When one H2O molecule on free-standing monolayer h-BN with a triangular 16-atom hole (ten B and six N) whose 12 rim atoms are replaced by O (the relaxed defect's two sides differ, and one is called the upper, at the transition state for passing through) is calculated with HSE06-D3(BJ) on r²SCAN+rVV10 geometries, the computed gap between the filled and empty levels at Γ (in a periodic sheet of 112 atoms) is 5.79 eV.